Simulation summary

Ni0.5Fe0.5WO4 (space group #13), randomly substituted solid solution | r2SCAN+U | average magnitude of the local Fe spin moment (atomic spheres) 3.42 μ_B | average magnitude of the local Ni spin moment (atomic spheres) 1.71 μ_B